{"compound": "sulfur substituting for copper at the coincidence interface between Al-terminated θ-CuAl2(001) and N-terminated WC-type TaN(0001)", "system": "one impurity atom per 1.08 nm², near-coincidence match of 3:15 surface cells, in-plane rotation 15°, misfit accommodated by straining TaN 0.1% and -3.7%", "method": "DFT (PBEsol)", "remark": "not checked against measurements; an idealized interface, with no sites tried inside the TaN; the solute relaxes over 1 Å off that site", "segregation energy from its most stable form, off the lattice sites beside an empty Cu site, in bulk CuAl2 (negative if bound) (most stable site) [eV]": -1.89}
{"compound": "Cl substituting for Cu at the (112)[1-10] symmetric tilt grain boundary in θ-CuAl2", "system": "substituting for Cu 1.6 Å from the boundary plane, one solute atom per 0.83 nm²", "method": "r2SCAN meta-GGA", "remark": "not checked against measurements; the solute relaxes over 1 Å off that site", "segregation energy from its most stable form, off the lattice sites beside an empty Cu site, in bulk CuAl2 (negative if bound) [eV]": -1.02}